Relaxed structures from a DFT study of a Ga vacancy near the interface of SiO2 on the polar faces of GaN

They can include metastable forms and reference structures, such as a clean host or a free molecule. Learned potentials proposed many of the starting structures, and made any amorphous part.

A periodic cell (Ga78H6N75O73Si33, charge -1, net moment 2 μB), relaxed in r2SCAN:
265
Lattice="11.4786 0 0 -0.4415 11.4701 0 0.483 -0.349 25.1699" pbc="T T T"
N 8.535 7.266 0.546
Si 4.222 9.395 0.577
N 9.453 4.146 0.686
N 3.27 5.729 0.746
N 0.227 6.51 0.699
N 2 0.33 0.832
N 1.089 3.416 0.832
N 6.289 4.917 0.764
N 10.407 1.119 0.872
N 7.254 1.888 0.896
N 4.17 2.635 0.947
N 10.875 9.536 0.874
N 7.778 10.351 0.868
N 5.41 8.135 1.006
Ga 8.08 5.439 1.232
N 2.689 8.848 1.197
N 4.622 10.952 1.175
Ga 11.209 4.733 1.329
Ga 5.036 6.24 1.348
Ga 10.335 7.719 1.283
Ga 0.675 1.625 1.442
Ga 9.06 2.39 1.412
Ga 2.856 3.962 1.412
Ga 2.001 7.057 1.388
Ga 7.268 8.558 1.391
Ga 6.811 0.089 1.464
Ga 3.774 0.819 1.475
Ga 5.94 3.191 1.482
Ga 1.205 10.011 1.48
Ga 9.544 10.835 1.487
N 11.213 4.71 3.307
N 8.132 5.488 3.254
N 5.047 6.243 3.334
N 10.326 7.764 3.285
N 7.28 8.534 3.35
N 6.859 0.139 3.429
N 3.707 0.913 3.439
N 0.653 1.659 3.39
N 9.031 2.421 3.375
N 5.935 3.181 3.426
N 2.837 3.968 3.365
N 1.934 6.996 3.368
N 1.06 10.074 3.422
N 9.482 10.828 3.425
N 4.175 9.291 3.642
Ga 9.443 4.226 3.944
Ga 0.169 6.492 3.949
Ga 1.955 0.38 4.041
Ga 10.361 1.156 4.014
Ga 7.271 1.917 4.027
Ga 4.153 2.695 4.024
Ga 1.065 3.457 3.975
Ga 6.383 4.985 3.964
Ga 3.284 5.752 3.979
Ga 8.585 7.242 3.96
Ga 5.525 7.997 3.987
Ga 2.377 8.78 3.984
Ga 10.787 9.529 4.003
Ga 7.711 10.316 4.023
Ga 4.626 11.117 3.969
N 1.051 3.459 5.93
N 9.429 4.236 5.917
N 6.368 4.999 5.935
N 3.292 5.759 5.933
N 0.172 6.512 5.926
N 8.566 7.266 5.935
N 1.939 0.389 5.99
N 10.345 1.162 5.98
N 7.241 1.928 5.974
N 4.142 2.707 5.982
N 5.503 8.032 5.969
N 2.388 8.819 5.973
N 10.787 9.553 5.959
N 7.7 10.321 5.98
N 4.61 11.107 5.976
Ga 11.197 4.725 6.542
Ga 1.959 7.027 6.536
Ga 6.817 0.137 6.589
Ga 3.712 0.902 6.569
Ga 0.64 1.681 6.595
Ga 9.005 2.452 6.557
Ga 5.923 3.223 6.572
Ga 2.805 3.995 6.563
Ga 8.113 5.499 6.604
Ga 5.048 6.258 6.601
Ga 10.321 7.783 6.573
Ga 7.257 8.542 6.61
Ga 4.17 9.312 6.577
Ga 1.062 10.076 6.61
Ga 9.47 10.828 6.586
N 3.693 0.914 8.527
N 8.979 2.455 8.5
N 5.9 3.237 8.528
N 2.77 4.023 8.506
N 11.18 4.725 8.496
N 1.974 7.043 8.472
N 10.307 7.801 8.528
N 9.482 10.829 8.541
N 6.821 0.146 8.554
N 0.649 1.685 8.568
N 8.085 5.506 8.585
N 5.043 6.274 8.568
N 7.252 8.562 8.579
N 4.179 9.318 8.572
N 1.06 10.095 8.593
Ga 0.203 6.529 9.029
Ga 10.313 1.179 9.071
Ga 4.1 2.739 9.064
Ga 4.596 11.137 9.125
Ga 1.963 0.399 9.22
Ga 7.215 1.952 9.152
Ga 1.032 3.495 9.177
Ga 9.421 4.221 9.165
Ga 3.268 5.781 9.197
Ga 8.559 7.285 9.228
Ga 5.507 8.034 9.227
Ga 2.388 8.799 9.159
Ga 10.785 9.549 9.234
Ga 7.721 10.347 9.202
Ga 6.313 4.992 9.265
N 4.023 2.783 10.946
N 0.259 6.541 10.9
N 10.296 1.196 10.972
N 7.167 1.967 11.104
N 9.397 4.21 11.118
N 3.272 5.792 11.12
N 2.415 8.817 11.117
N 4.567 11.174 11.101
N 0.96 3.496 11.202
N 8.544 7.281 11.208
N 10.815 9.497 11.246
N 7.774 10.381 11.151
N 1.973 0.425 11.309
N 6.247 4.979 11.288
N 5.519 8.066 11.257
Ga 4.171 9.369 11.496
Ga 0.535 1.659 11.58
Ga 11.137 4.876 11.64
Ga 6.828 0.169 11.717
Ga 3.795 1.068 11.737
Ga 8.958 2.418 11.726
Ga 5.758 3.139 11.722
Ga 10.383 7.622 11.695
Ga 2.778 4.033 11.801
Ga 8.049 5.466 11.794
Ga 1.935 7.019 11.809
Ga 9.563 10.899 11.755
Ga 7.3 8.63 11.913
Ga 1.105 10.042 11.904
Ga 4.941 6.298 12.001
O 10.639 6.086 13.097
O 4.892 2.084 13.192
O 10.78 0.108 13.332
H 2.773 3.961 13.326
H 1.729 6.907 13.315
O 6.104 11.217 13.425
O 8.86 1.927 13.468
O 8.176 5.347 13.591
O 1.351 9.683 13.647
O 7.398 8.92 13.719
O 4.732 6.442 13.828
Si 9.709 0.852 14.327
Si 9.604 5.602 14.27
Si 6.965 10.312 14.439
Si 4.941 2.473 14.787
O 3.434 10.696 14.837
O 6.004 3.712 14.865
O 10.141 4.233 14.914
Si 2.29 9.523 14.924
O 8.295 11.15 14.909
O 3.075 8.11 15.012
Si 3.86 6.702 15.167
O 3.488 2.916 15.342
O 2.769 5.485 15.362
O 9.601 6.808 15.35
O 10.504 1.659 15.496
O 5.449 1.218 15.648
O 0.952 3.456 15.665
O 5.918 10.169 15.691
Si 10.854 3.188 15.915
Si 2.449 4.007 15.945
Si 4.62 11.126 15.871
O 7.273 5.916 16.037
Si 6.709 4.384 16.165
O 1.429 9.709 16.265
Si 8.44 6.99 16.452
O 4.701 6.802 16.591
O 8.081 8.568 16.601
O 7.866 3.385 16.674
O 10.337 9.992 16.696
O 5.556 4.461 17.311
O 10.312 3.409 17.447
Si 0.295 9.625 17.381
Si 8.884 9.753 17.382
O 4.015 10.997 17.357
O 2.548 4.064 17.539
O 7.93 11.04 17.59
Si 5.167 5.933 17.903
O 8.986 6.559 17.91
Si 8.779 3.273 18.018
O 0.228 8.108 17.988
O 0.666 10.739 18.514
O 8.531 1.873 18.761
O 6.486 6.424 18.756
Si 4.724 0.023 18.869
Si 7.862 0.414 18.886
Si 2.59 4.877 18.921
O 3.932 5.797 18.937
O 9.289 9.336 18.904
O 6.269 0.471 18.958
O 8.307 4.405 19.083
O 1.282 5.832 19.085
Si 8.041 6.009 19.111
O 3.845 1.334 19.232
Si 0.766 7.355 19.327
O 2.084 8.207 19.712
O 3.904 10.196 19.776
Si 1.002 -0.137 20.026
O 2.678 3.715 20.031
O 1.447 1.407 20.175
O 7.94 11.143 20.237
Si 2.902 2.136 20.296
Si 9.242 10.191 20.285
O 8.526 6.627 20.511
O 11.081 7.342 20.467
O 10.516 11.158 20.51
Si 2.73 9.411 20.555
O 1.562 10.461 20.958
Si 9.679 7.487 21.28
O 9.2 9.039 21.387
O 3.606 2.069 21.743
O 5.544 0.262 21.948
O 3.281 8.743 21.91
Si 4.761 1.483 22.708
O 9.737 7.064 22.843
O 1.061 7.483 23.037
Si 2.469 8.241 23.229
Ga 5.525 10.597 23.254
O 10.5 2.247 23.527
O 5.685 2.491 23.519
O 10.773 4.839 23.528
O 4.954 5.002 23.455
O 1.298 0.508 23.582
O 7.37 6.058 23.636
O 8.294 3.562 23.657
O 2.247 4.815 23.687
O 3.955 0.519 23.847
O 9.77 10.535 23.789
O 7.164 11.083 23.796
Ga 6.628 4.333 23.886
Ga 0.734 5.867 23.861
Si 8.526 7.055 23.943
O 7.916 8.567 23.865
Si 9.848 3.623 24.013
O 3.405 7.142 23.981
O 2.137 9.653 24.026
Ga 11.038 0.662 24.078
Si 3.631 5.518 24.117
O 4.891 9.187 24.124
Si 2.547 -0.197 24.243
Si 8.318 10.074 24.264
H 7.688 1.556 25.04
H 1.613 3.093 24.977
H 11.362 9.265 25.022
H 4.788 2.304 25.09

A periodic cell (Ga78H6N75O73Si33, net moment 3 μB), relaxed in r2SCAN:
265
Lattice="11.4786 0 0 -0.4415 11.4701 0 0.483 -0.349 25.1699" pbc="T T T"
N 8.526 7.258 0.542
Si 4.242 9.317 0.538
N 9.439 4.134 0.681
N 3.261 5.722 0.749
N 0.209 6.501 0.69
N 1.991 0.327 0.824
N 1.078 3.408 0.818
N 6.279 4.907 0.76
N 10.393 1.108 0.86
N 7.234 1.87 0.889
N 4.164 2.622 0.939
N 10.855 9.524 0.86
N 7.76 10.336 0.86
N 5.402 8.107 1.005
N 2.651 8.83 1.119
Ga 8.071 5.429 1.234
N 4.6 10.915 1.156
Ga 11.191 4.719 1.325
Ga 10.317 7.706 1.289
Ga 0.652 1.625 1.438
Ga 9.05 2.381 1.409
Ga 2.842 3.95 1.408
Ga 5.028 6.218 1.368
Ga 1.963 6.998 1.409
Ga 7.261 8.536 1.393
Ga 6.843 0.084 1.487
Ga 3.727 0.842 1.495
Ga 5.931 3.186 1.485
Ga 1.155 10.024 1.474
Ga 9.529 10.826 1.483
N 11.203 4.701 3.299
N 8.119 5.477 3.25
N 5.034 6.232 3.341
N 10.314 7.751 3.281
N 7.266 8.521 3.346
N 6.828 0.119 3.424
N 3.707 0.891 3.433
N 0.643 1.645 3.38
N 9.015 2.406 3.368
N 5.921 3.17 3.423
N 2.824 3.954 3.357
N 1.928 6.995 3.366
N 1.057 10.056 3.403
N 9.469 10.815 3.416
N 4.163 9.296 3.546
Ga 9.432 4.215 3.945
Ga 1.94 0.367 4.044
Ga 10.348 1.144 4.017
Ga 7.255 1.909 4.03
Ga 4.141 2.688 4.033
Ga 1.052 3.446 3.978
Ga 6.373 4.975 3.974
Ga 3.274 5.734 3.991
Ga 0.154 6.481 3.958
Ga 8.571 7.229 3.966
Ga 5.502 7.997 3.982
Ga 2.375 8.776 4.009
Ga 10.775 9.514 4.004
Ga 7.701 10.297 4.029
Ga 4.61 11.098 4.033
N 1.037 3.445 5.923
N 9.416 4.226 5.91
N 6.352 4.986 5.935
N 3.275 5.742 5.935
N 0.16 6.499 5.925
N 8.551 7.256 5.933
N 1.927 0.374 5.981
N 10.33 1.149 5.972
N 7.221 1.912 5.968
N 4.122 2.69 5.982
N 5.482 8.023 5.96
N 2.381 8.809 5.971
N 10.779 9.54 5.952
N 7.683 10.311 5.975
N 4.592 11.093 5.994
Ga 1.945 7.012 6.546
Ga 6.806 0.126 6.606
Ga 3.689 0.892 6.594
Ga 0.625 1.669 6.599
Ga 8.988 2.443 6.554
Ga 5.904 3.211 6.58
Ga 2.782 3.979 6.581
Ga 11.185 4.707 6.553
Ga 8.098 5.487 6.608
Ga 5.032 6.246 6.607
Ga 10.308 7.771 6.58
Ga 7.239 8.529 6.613
Ga 4.159 9.295 6.605
Ga 1.048 10.067 6.625
Ga 9.458 10.814 6.586
N 3.669 0.898 8.541
N 8.956 2.45 8.486
N 5.875 3.225 8.527
N 2.74 4.004 8.521
N 11.169 4.704 8.501
N 1.959 7.032 8.473
N 10.293 7.788 8.529
N 9.466 10.811 8.532
N 6.8 0.134 8.56
N 0.631 1.668 8.555
N 8.065 5.498 8.579
N 5.021 6.261 8.569
N 7.232 8.55 8.576
N 4.161 9.306 8.582
N 1.044 10.085 8.598
Ga 0.189 6.509 9.035
Ga 10.296 1.171 9.054
Ga 4.076 2.727 9.08
Ga 4.575 11.126 9.146
Ga 7.196 1.946 9.153
Ga 1.002 3.457 9.222
Ga 9.403 4.214 9.163
Ga 3.246 5.763 9.209
Ga 8.542 7.273 9.23
Ga 5.491 8.018 9.238
Ga 2.368 8.785 9.171
Ga 10.77 9.536 9.241
Ga 7.706 10.335 9.203
Ga 1.932 0.395 9.256
Ga 6.295 4.98 9.269
N 10.25 1.191 10.931
N 0.244 6.524 10.901
N 3.998 2.768 10.958
N 7.143 1.964 11.098
N 9.374 4.213 11.108
N 3.248 5.769 11.131
N 2.398 8.799 11.123
N 4.55 11.159 11.125
N 0.916 3.439 11.249
N 8.527 7.273 11.204
N 7.76 10.371 11.15
N 1.942 0.414 11.315
N 6.23 4.967 11.286
N 5.503 8.052 11.258
N 10.8 9.492 11.268
Ga 4.152 9.349 11.509
Ga 11.121 4.856 11.649
Ga 6.815 0.167 11.712
Ga 3.764 1.056 11.75
Ga 0.45 1.583 11.736
Ga 8.934 2.421 11.698
Ga 5.734 3.131 11.733
Ga 10.367 7.603 11.704
Ga 9.553 10.912 11.72
Ga 2.74 4.005 11.82
Ga 8.03 5.459 11.799
Ga 1.916 7.001 11.818
Ga 7.286 8.619 11.912
Ga 1.105 10.035 11.914
Ga 4.924 6.279 12.002
O 10.623 6.092 13.089
O 10.938 0.327 13.237
O 4.889 2.095 13.204
H 2.758 3.955 13.345
H 1.704 6.917 13.326
O 6.614 -0.176 13.444
O 8.905 1.986 13.458
O 8.168 5.357 13.596
O 7.386 8.931 13.711
O 1.387 9.732 13.662
O 4.751 6.433 13.827
Si 9.79 0.93 14.289
Si 9.595 5.618 14.272
Si 7.035 10.351 14.417
Si 4.952 2.498 14.796
O 3.511 10.694 14.833
O 8.451 11.126 14.774
O 6.014 3.738 14.867
O 10.146 4.259 14.922
Si 2.342 9.545 14.925
O 3.106 8.121 14.981
Si 3.883 6.713 15.164
O 9.607 6.832 15.342
O 3.5 2.935 15.354
O 2.786 5.507 15.368
O 10.531 1.696 15.509
O 5.471 1.253 15.665
O 0.965 3.495 15.669
O 6.023 10.248 15.702
Si 10.872 3.23 15.928
Si 4.684 11.151 15.872
Si 2.466 4.031 15.951
O 7.286 5.944 16.043
Si 6.722 4.409 16.165
O 1.495 9.724 16.277
Si 8.456 7.016 16.453
O 4.72 6.829 16.589
O 8.116 8.6 16.599
O 7.882 3.412 16.674
O 10.394 9.992 16.687
O 5.572 4.488 17.314
Si 0.348 9.628 17.378
Si 8.94 9.771 17.376
O 4.062 10.998 17.353
O 10.329 3.448 17.457
O 2.563 4.084 17.546
O 8.013 11.082 17.568
Si 5.184 5.961 17.901
O 9.001 6.587 17.913
Si 8.793 3.306 18.02
O 0.276 8.112 17.988
O 0.706 10.736 18.522
O 8.553 1.905 18.763
O 6.5 6.457 18.758
Si 4.769 0.025 18.864
Si 7.91 0.436 18.866
O 6.316 0.465 18.942
Si 2.616 4.896 18.925
O 3.95 5.827 18.937
O 9.335 9.354 18.9
O 8.316 4.433 19.087
O 1.304 5.84 19.113
Si 8.052 6.036 19.109
O 3.891 1.331 19.254
Si 0.79 7.364 19.337
O 2.105 8.216 19.744
O 3.951 10.193 19.776
Si 1.038 -0.125 20.024
O 2.723 3.728 20.03
O 1.468 1.425 20.151
O 7.982 11.165 20.223
Si 2.924 2.147 20.284
Si 9.279 10.208 20.28
O 8.538 6.648 20.515
O 11.097 7.365 20.47
O 10.559 11.161 20.528
Si 2.765 9.429 20.555
O 1.614 10.496 20.965
Si 9.692 7.508 21.274
O 9.209 9.058 21.388
O 3.581 2.082 21.76
O 5.544 0.31 21.903
O 3.311 8.773 21.929
Si 4.745 1.5 22.703
O 9.755 7.086 22.845
O 1.079 7.476 23.022
Ga 5.561 10.617 23.148
Si 2.472 8.246 23.218
O 10.512 2.247 23.522
O 5.663 2.498 23.534
O 10.752 4.842 23.532
O 4.96 5.031 23.461
O 1.295 0.49 23.576
O 7.395 6.036 23.619
O 8.281 3.527 23.664
O 2.251 4.852 23.676
O 3.967 0.498 23.839
Ga 0.717 5.867 23.844
O 9.767 10.52 23.795
O 7.162 11.079 23.788
Ga 6.626 4.328 23.88
Si 8.534 7.049 23.931
O 7.899 8.555 23.858
Si 9.838 3.612 24.008
O 3.431 7.185 24.019
Ga 11.032 0.653 24.062
Si 3.635 5.537 24.122
O 4.918 9.282 24.136
O 2.144 9.638 24.056
Si 2.55 -0.203 24.233
Si 8.312 10.058 24.254
H 7.672 1.541 25.034
H 1.598 3.081 24.963
H 11.335 9.251 25.009
H 4.789 2.295 25.08

A periodic cell (Ga78H6N75O73Si33, charge -1), relaxed in r2SCAN:
265
Lattice="11.4786 0 0 -0.4415 11.4701 0 0.483 -0.349 25.1699" pbc="T T T"
N 8.53 7.248 0.535
N 9.444 4.128 0.688
N 0.214 6.493 0.698
Si 4.256 9.276 0.659
N 1.993 0.312 0.841
N 1.08 3.398 0.831
N 6.28 4.902 0.762
N 3.263 5.709 0.757
N 10.391 1.1 0.873
N 7.236 1.862 0.904
N 10.854 9.518 0.869
N 7.761 10.325 0.865
N 4.164 2.605 0.954
N 5.411 8.088 1.06
Ga 8.069 5.428 1.228
N 2.651 8.809 1.224
Ga 11.197 4.715 1.328
Ga 5.039 6.26 1.344
Ga 10.313 7.7 1.281
N 4.611 10.887 1.266
Ga 0.658 1.61 1.443
Ga 9.046 2.374 1.413
Ga 2.849 3.944 1.413
Ga 1.98 7.015 1.409
Ga 7.21 8.52 1.367
Ga 6.821 0.064 1.484
Ga 3.755 0.8 1.496
Ga 5.93 3.183 1.484
Ga 1.179 9.99 1.472
Ga 9.521 10.812 1.484
N 11.197 4.697 3.306
N 8.115 5.476 3.253
N 5.022 6.211 3.35
N 10.31 7.747 3.284
N 7.276 8.526 3.35
N 6.838 0.125 3.443
N 0.635 1.644 3.39
N 9.013 2.408 3.376
N 5.918 3.169 3.429
N 2.816 3.95 3.366
N 1.917 6.978 3.386
N 1.036 10.061 3.418
N 9.464 10.815 3.423
N 3.692 0.902 3.45
N 4.131 9.32 3.565
Ga 9.425 4.217 3.941
Ga 5.487 8.003 3.885
Ga 1.933 0.365 4.042
Ga 10.342 1.141 4.012
Ga 7.252 1.91 4.028
Ga 4.135 2.689 4.029
Ga 1.047 3.444 3.975
Ga 6.363 4.977 3.966
Ga 3.271 5.73 3.987
Ga 0.146 6.477 3.955
Ga 8.562 7.232 3.957
Ga 2.356 8.772 3.981
Ga 10.765 9.513 3.999
Ga 7.696 10.293 4.023
Ga 4.606 11.111 4.004
N 1.03 3.445 5.928
N 9.411 4.227 5.914
N 6.348 4.988 5.939
N 3.265 5.74 5.941
N 0.148 6.499 5.931
N 8.544 7.255 5.935
N 5.467 8.032 5.925
N 1.919 0.376 5.988
N 10.323 1.15 5.977
N 7.216 1.919 5.975
N 4.117 2.695 5.989
N 2.369 8.809 5.971
N 10.768 9.539 5.956
N 7.678 10.314 5.981
N 4.586 11.1 5.994
Ga 8.982 2.444 6.548
Ga 11.178 4.708 6.548
Ga 1.936 7.013 6.534
Ga 6.8 0.129 6.593
Ga 3.684 0.895 6.583
Ga 0.618 1.67 6.592
Ga 5.898 3.216 6.574
Ga 2.777 3.981 6.576
Ga 8.092 5.489 6.6
Ga 5.025 6.256 6.579
Ga 10.297 7.771 6.574
Ga 7.223 8.53 6.585
Ga 4.15 9.298 6.577
Ga 1.04 10.066 6.612
Ga 9.45 10.814 6.58
N 3.664 0.901 8.539
N 8.952 2.452 8.486
N 5.87 3.228 8.529
N 2.734 4.006 8.522
N 11.164 4.705 8.502
N 1.952 7.033 8.469
N 10.287 7.79 8.531
N 9.461 10.813 8.533
N 6.795 0.138 8.557
N 0.625 1.671 8.557
N 8.06 5.499 8.579
N 5.016 6.266 8.557
N 7.224 8.551 8.564
N 4.155 9.308 8.574
N 1.037 10.087 8.595
Ga 10.29 1.173 9.047
Ga 0.183 6.512 9.026
Ga 7.191 1.949 9.144
Ga 4.072 2.729 9.072
Ga 4.57 11.127 9.13
Ga 1.927 0.396 9.242
Ga 0.999 3.46 9.214
Ga 9.397 4.217 9.156
Ga 3.243 5.767 9.196
Ga 8.533 7.276 9.218
Ga 5.484 8.021 9.221
Ga 2.363 8.787 9.155
Ga 10.765 9.539 9.231
Ga 7.698 10.335 9.188
Ga 6.29 4.985 9.256
N 10.247 1.194 10.929
N 0.241 6.526 10.896
N 3.995 2.77 10.955
N 7.14 1.967 11.094
N 9.371 4.215 11.106
N 3.246 5.772 11.123
N 2.393 8.801 11.113
N 7.755 10.372 11.142
N 4.547 11.16 11.118
N 0.914 3.442 11.247
N 8.523 7.276 11.199
N 1.938 0.415 11.309
N 6.227 4.97 11.281
N 5.5 8.054 11.251
N 10.797 9.494 11.266
Ga 4.147 9.35 11.49
Ga 11.118 4.857 11.64
Ga 6.811 0.169 11.7
Ga 3.759 1.055 11.734
Ga 0.45 1.587 11.723
Ga 8.931 2.424 11.692
Ga 5.732 3.134 11.723
Ga 10.363 7.607 11.69
Ga 9.549 10.914 11.71
Ga 2.738 4.009 11.812
Ga 8.027 5.462 11.792
Ga 1.913 7.004 11.806
Ga 7.282 8.622 11.903
Ga 1.103 10.036 11.906
Ga 4.922 6.282 11.992
O 10.626 6.093 13.085
O 10.936 0.325 13.233
O 4.892 2.104 13.202
H 2.757 3.966 13.338
H 1.71 6.923 13.317
O 6.624 -0.159 13.439
O 8.912 1.998 13.456
O 8.169 5.36 13.591
O 7.386 8.942 13.703
O 1.399 9.738 13.656
O 4.757 6.434 13.822
Si 9.795 0.935 14.282
Si 9.597 5.622 14.265
Si 7.039 10.362 14.409
Si 4.957 2.505 14.791
O 3.516 10.703 14.835
O 8.454 11.135 14.774
O 6.02 3.744 14.867
O 10.148 4.267 14.925
Si 2.35 9.55 14.92
O 3.119 8.129 14.976
Si 3.892 6.719 15.158
O 9.61 6.839 15.333
O 3.505 2.945 15.352
O 2.79 5.516 15.366
O 10.54 1.702 15.501
O 5.473 1.261 15.666
O 0.971 3.505 15.669
O 6.029 10.256 15.695
Si 10.877 3.236 15.925
Si 2.472 4.041 15.95
Si 4.69 11.159 15.873
O 7.294 5.949 16.039
Si 6.731 4.415 16.163
O 1.501 9.723 16.271
Si 8.464 7.022 16.449
O 4.729 6.832 16.585
O 8.123 8.604 16.598
O 7.892 3.418 16.671
O 10.405 9.989 16.685
O 5.584 4.493 17.315
Si 0.36 9.629 17.38
Si 8.95 9.775 17.376
O 4.075 10.998 17.354
O 10.336 3.449 17.455
O 2.575 4.094 17.543
O 8.025 11.088 17.564
Si 5.197 5.968 17.9
O 9.014 6.588 17.905
Si 8.801 3.311 18.018
O 0.295 8.115 17.992
O 0.72 10.743 18.514
O 8.557 1.91 18.758
O 6.515 6.466 18.752
Si 4.78 0.02 18.87
Si 7.921 0.437 18.867
O 6.327 0.462 18.941
Si 2.631 4.899 18.928
O 3.964 5.832 18.935
O 9.345 9.358 18.897
O 8.325 4.44 19.083
O 1.321 5.844 19.114
Si 8.068 6.045 19.11
O 3.904 1.332 19.245
Si 0.809 7.37 19.346
O 2.122 8.22 19.751
O 3.959 10.19 19.774
Si 1.054 -0.12 20.02
O 2.744 3.727 20.024
O 1.485 1.431 20.139
O 7.999 11.17 20.218
Si 2.943 2.146 20.285
Si 9.294 10.211 20.281
O 8.557 6.658 20.509
O 11.111 7.365 20.469
O 10.572 11.169 20.513
Si 2.781 9.43 20.575
O 1.626 10.501 20.96
Si 9.71 7.511 21.286
O 9.232 9.062 21.383
O 3.603 2.073 21.752
O 5.532 0.261 21.948
O 3.324 8.777 21.944
Si 4.753 1.481 22.715
O 9.776 7.093 22.849
O 1.103 7.463 23.018
Si 2.491 8.246 23.247
Ga 5.484 10.593 23.259
O 10.533 2.251 23.524
O 5.673 2.487 23.53
O 10.758 4.842 23.537
O 4.968 5.015 23.468
O 1.288 0.499 23.595
O 7.439 6.004 23.567
O 8.291 3.503 23.671
O 2.259 4.832 23.679
O 7.909 8.546 23.841
O 9.734 10.538 23.781
O 7.121 11.056 23.818
O 3.946 0.512 23.854
Ga 6.639 4.326 23.893
Ga 0.732 5.862 23.857
Si 8.542 7.04 23.931
Si 9.847 3.609 24.017
O 3.434 7.159 24.015
O 2.097 9.642 24.039
Ga 11.023 0.65 24.079
Si 3.642 5.52 24.136
O 4.784 9.285 24.215
Si 2.538 -0.208 24.252
Si 8.291 10.052 24.263
H 7.672 1.532 25.048
H 1.6 3.07 24.976
H 11.342 9.247 25.018
H 4.781 2.278 25.098
